Computed values

crystal & space group & case & theory & remark & result \\
\hline
BCl3 adsorbed on fluorinated rutile GeO2(110), with 5.6 terminal F and 5.6 bridging F per nm² & - & coverage 0.93 per nm², reacted: split into BFCl2 (with F from the surface, unbound) and Cl (on Ge), 1 B-Cl bond opened & RPBE-D3//r²SCAN+rVV10 & not checked against measurements; depends on the slab's thickness; other products may be lower & reactive adsorption energy from the gas (negative if exothermic) -0.69 eV \\
monoclinic HfO$_2$ & P2$_1$/c & H–Ta complex (H$_\text{i}$–Ta$_\text{Hf}$), charge -1, spin 1/2, about C1 symmetry, nucleus: Hf with 7 O at 2.01 to 2.28 Å, 3.9 Å from the atom with the most spin & DD-PBE0 on HSE06 geometries & hardly checked against measurements for such a metal; the isotropic part lacks core polarization & Hf-177 isotropic HFCC 7.18 MHz; ¹⁷⁷Hf anisotropic hyperfine parameter b (A∥ = a + 2b) 0.41 MHz \\
GaN(10-10) slab, initially bare, with Cl surface coverage of 6.1 atoms per square nanometre & - & 0.99 nm² slab cell & r²SCAN+rVV10 & a rebuilt layer, which a real surface needn't reach & ΔV$_{vac}$ relative to the unmodified surface, referenced to the bulk-like potential in the slab interior 1.23 eV \\
non-crystalline As$_2$Se$_3$ & - & reaction As-As + H2 → As-H + H-As of one molecule with one As-As bond, at a representative 2.54 Å bond whose attacked As binds 2 Se and 1 As and whose leaving As binds 2 Se and 1 As at 86° and 96° to the bond & transition-state theory on r²SCAN+rVV10 & not checked against measurements; a learned potential made the glass; no tunnelling or back reaction & log10 prefactor (s⁻¹, incl. ZPE term, 25 °C) 12.9; log10 of the rate constant in s⁻¹ from the pre-reaction complex at 400 °C 0.1; base-10 logarithm of the per-bond reaction rate in s⁻¹ under equilibrium with the gas phase (p = 1 bar, T = 400 °C) -6.5; log10 prefactor (s⁻¹, incl. ZPE term, 400 °C) 12.2; log10 of the rate constant in s⁻¹ from the pre-reaction complex at 900 °C 4.9; base-10 logarithm of the per-bond reaction rate in s⁻¹ under equilibrium with the gas phase (p = 1 bar, T = 900 °C) -0.8 \\
α-cristobalite SiO2(101) with 4.9 single silanols per nm² & - & band of the antisymmetric C-H stretch of CH2 bonded to C and N (2 modes per cell) at the reacting site after the step O-SiMe3* + SiH2(NEt2)2 → O-SiH2(NEt2)* + SiMe3(NEt2) (earlier: SiMe3(NMe2) binds at O-H and loses NMe2 as HNMe2), 1.6 nm² cell & r²SCAN+rVV10 & the product may have lower forms & mean internuclear distance r of the bonds taking part in the stretch 1.095 Å; Cartesian interatomic force constant along the bond 29.3 eV/Å² \\
arsenic dangling bond with two Ga neighbours and one Al neighbour plus an added H atom, near an Al$_2$O$_3$/GaAs(001) (As-terminated) interface & - & 1.0 Å deep in GaAs, measured from interface 2, its As-terminated (001) bottom face adjoining Al$_2$O$_3$ & DFT (r2SCAN) & one site in one model; one charge is only metastable; a lower structure may be missing; leaves out a rebonding of the stack that the other functionals include; the same calculation in HSE06 missed its lab check & trap energy E$_T$ − E$_V$ for the +2/0 transition, with respect to the GaAs valence band -0.07 eV \\
ferroelectric orthorhombic (Pca2_1) Hf$_{0.5}$Zr$_{0.5}$O$_2$(001) sandwiched between RuAl(110) electrodes under short-circuit conditions & - & 8 cation planes thick, ordered alloy, CsCl-type RuAl strained to fit the film, abrupt single-domain model, polarization counted from cubic fluorite, with 1 O removed for each outermost cation at its top interface, polarized away from the top interface, at the interface that the polarization points toward & r²SCAN+rVV10 & not checked against measurements; the film reconstructed here & distance between the film's outermost cation plane and the first electrode plane 2.44 Å; corrugation of the electrode plane nearest the film 0.46 Å; areal charge density σ of the nearer electrode half from Bader analysis 0.53 e/nm²; average net charge on the film's outermost oxygen atoms from Bader analysis -1.38 e; maximum protrusion of film oxygen beyond the film's outermost cations 0.93 Å \\
bare Ta(110) surface & - & ordered monolayer of the carboxylic acid C5H10O2 (R-COOH → RCOO* + ½ H2, R = butyl) & rev-vdW-DF2 & not checked against measurements; a small difference, which magnifies errors; at one density or more, a carboxylate has bent over, and binds through its carbon too & ΔE per added molecule (3.72 → 4.35 molecules/nm², ΔE < 0 favorable) -2.6 eV; ΔE per added molecule (4.35 → 5.21 molecules/nm², ΔE < 0 favorable) -2.8 eV \\
polar orthorhombic (Pca21) Hf0.5Zr0.5O2 with Al on 6.25% of the cation sites, Ti on 3.12% of the cation sites and compensating vacancies on 1.56% of the O sites & - & stress-free, one quasi-random Zr15Hf14Al2TiO63 cell, uniform polarization reversal with the polar and spacer layers swapping roles & HSE06 on r²SCAN+rVV10 geometries & - & calculated bandgap energy (at the transition state) 4.83 eV \\
a free-standing (110) film of 6 cation layers cut from tetragonal (P42/nmc) Hf0.5Zr0.5O2 & - & indexed on a 3.6 × 3.6 × 5.2 Å cell, Hf and Zr in alternate planes, with 2 × (O replaced by 2 F) on each face per 26 Å² cell & PBEsol on r²SCAN+rVV10 geometries & not checked against measurements; the bare film is only metastable; it may have no barrier to the lower form; only metastable & surface reaction energy for HF on the bare film, per O swapped for 2 F with H$_2$O eliminated (negative if downhill) -2.550 eV \\
ordered Ga$_{0.75}$Al$_{0.25}$P & P-43m & Pt-on-Al substitution, ordered alloy & hybrid DFT (HSE06) & spin-orbit coupling matters here, and is left out; less sure for a partly filled d or f shell; a lower state may be missing; a charge may not be stable & (0/+) level relative to the valence band maximum 0.75 eV; (0/+) level's depth below the conduction band minimum 1.54 eV; (-/0) level relative to the valence band maximum 0.91 eV; (-/0) level's depth below the conduction band minimum 1.38 eV \\
a single P adatom on Nb(110) & - & - & transition-state theory on RPBE with r²SCAN+rVV10's prefactor & the same calculation in r2SCAN+rVV10 missed its lab check on barriers & per-path rate constant for hopping in the lowest-barrier direction at 25 °C 570 s⁻¹; per-path rate constant for hopping in the lowest-barrier direction at 100 °C 55000 s⁻¹; per-path rate constant for hopping in the lowest-barrier direction at 250 °C 9.8e+06 s⁻¹; per-path rate constant for hopping in the lowest-barrier direction at 400 °C 1.8e+08 s⁻¹ \\
wurtzite ZnO & P63mc & interstitial O, net spin 1 μB at charge +1 and 0 μB at charge 0 & DD-r²SCAN & such values missed their lab check & Franck–Condon relaxation energy in charge state +1 after a vertical transition from charge state 0 1.05 eV; Huang-Rhys parameter for charge state +1, from the relaxed geometry of charge state 0 31; accepting-mode phonon energy ħΩ for charge state +1, along the +1/0 configuration coordinate 30 meV; Franck–Condon relaxation energy in charge state 0 after a vertical transition from charge state +1 1.38 eV; Huang-Rhys parameter for charge state 0, from the relaxed geometry of charge state +1 37; accepting-mode phonon energy ħΩ for charge state 0, along the +1/0 configuration coordinate 35 meV \\
amorphous GeSe2 & - & reaction Se-Se + HCl → Se-Cl + H-Se of one molecule with one Se-Se bond, at one 2.44 Å bond picked as typical, with the attacked Se bonded to 1 Ge and 1 Se, and the leaving Se to 1 Ge and 1 Se at an angle of 93° to the bond & PBE0-D3(BJ) on r²SCAN+rVV10 geometries & the same calculation in r2SCAN+rVV10 missed its lab check on reaction energies; a learned potential made the glass & ΔE$_{rxn}$ (vs. free molecule + empty glass, negative = favourable) 0.56 eV \\
gaseous RhBr(CO)2 & - & name: bromodicarbonylrhodium & binary-encounter-Bethe (BEB) theory on G0W0 levels//ωB97X-D3(BJ) & not checked against measurements & k$_{iz}$ (Maxwellian, T$_e$ = 2 eV) 5.7e-16 m³/s; k$_{iz}$ (Maxwellian, T$_e$ = 3 eV) 4.2e-15 m³/s; k$_{iz}$ (Maxwellian, T$_e$ = 5 eV) 2.4e-14 m³/s; k$_{iz}$ (Maxwellian, T$_e$ = 10 eV) 1.2e-13 m³/s \\
the gas-phase protolysis Ir(acac)(CO)2 + CH3CH(CH3)OH → Ir(CH3CH(CH3)O)(CO)2 + Hacac & - & Hacac: acetylacetone (enol), acac: acetylacetonate & collision-limit rate theory on r²SCAN-D4//ωB97X-D3(BJ) & the same calculation in ωB97M-V missed its lab check on rates; no saddle was found, and the real rate may be far lower & upper-bound log₁₀[k$_∞$(100 °C)/(cm³ molec⁻¹ s⁻¹)] -25.6; upper-bound log₁₀[k$_∞$(200 °C)/(cm³ molec⁻¹ s⁻¹)] -21.9; upper-bound log₁₀[k$_∞$(300 °C)/(cm³ molec⁻¹ s⁻¹)] -19.5; upper-bound log₁₀[k$_∞$(400 °C)/(cm³ molec⁻¹ s⁻¹)] -17.7 \\